- intermetallic NaLi₅Sn₄ (R3m), DFT-r2SCAN optimised crystal structure: r2SCAN + Boltzmann transport with a constant mean free path (remark: not checked against measurements) orbital MR (B ⊥ I, Bλ = 100 T nm, three-axis average) 2.4 %, orbital MR (B ⊥ I, Bλ = 1000 T nm, three-axis average) 56 %, ordinary (orbital) longitudinal magnetoresistance averaged over three axes at a field–mean-free-path product of 100 T nm 1.3 %, ordinary (orbital) longitudinal magnetoresistance averaged over three axes at a field–mean-free-path product of 1000 T nm 23 %